Calculated properties

| formula | system | method | remark | energy of the crystal that it was cut from relative to the bulk β (C2/m) phase [meV per cation] |
|---|---|---|---|---|
| freestanding (11-20)-oriented α-Ga2O3 (corundum structure, R-3c) film 3 cation layers thick | bare slab, Miller indices for a 5.0 × 5.0 × 13.4 Å cell | LDA on r²SCAN+rVV10 geometries | not checked against measurements | -6.1 |